Simulation summary

Compound & System & Functional & Remark & Result \\
\hline
gaseous TaF4(NiPr2) & name: (diisopropylamido)tetrafluorotantalum & ωB97M-V//ωB97X-D3(BJ) & - & N 2p contribution to the orbital from which the electron is removed in vertical ionisation 60 %; C 2p contribution to the orbital from which the electron is removed in vertical ionisation 18 %; Ta 5d contribution to the orbital from which the electron is removed in vertical ionisation 10 %; F 2p contribution to the orbital from which the electron is removed in vertical ionisation 6 %; RMS radius of the orbital vacated by vertical ionization 1.7 Å \\
gaseous InCl2(hmds) & name: (bis(trimethylsilyl)amido)dichloroindium & ωB97M-V//ωB97X-D3(BJ) & - & N 2p contribution to the orbital from which the electron is removed in vertical ionisation 66 %; C 2p contribution to the orbital from which the electron is removed in vertical ionisation 22 %; RMS radius of the orbital vacated by vertical ionization 2.0 Å \\
gaseous Zr(NMe2)3(OSiH3) & name: tris(dimethylamido)(siloxo)zirconium & ωB97M-V//ωB97X-D3(BJ) & - & N 2p contribution to the orbital from which the electron is removed in vertical ionisation 68 %; H 1s contribution to the orbital from which the electron is removed in vertical ionisation 17 %; Zr 4d contribution to the orbital from which the electron is removed in vertical ionisation 8 %; RMS radius of the orbital vacated by vertical ionization 1.6 Å \\
gaseous GeCl2(NMe2) & name: dichloro(dimethylamido)germanium & ωB97M-V//ωB97X-D3(BJ) & spin-contaminated & N 2p contribution to the orbital from which the electron is removed in vertical ionisation 48 %; Cl 3p contribution to the orbital from which the electron is removed in vertical ionisation 13 %; Ge 4s contribution to the orbital from which the electron is removed in vertical ionisation 12 %; Ge 4p contribution to the orbital from which the electron is removed in vertical ionisation 12 %; H 1s contribution to the orbital from which the electron is removed in vertical ionisation 10 % \\
gaseous Pd(NH2)(acac) & name: (acetylacetonato)(amido)palladium & ωB97M-V//ωB97X-D3(BJ) & - & N 2p contribution to the orbital from which the electron is removed in vertical ionisation 59 %; Pd 4d contribution to the orbital from which the electron is removed in vertical ionisation 27 %; O 2p contribution to the orbital from which the electron is removed in vertical ionisation 6 %; RMS radius of the orbital vacated by vertical ionization 1.6 Å \\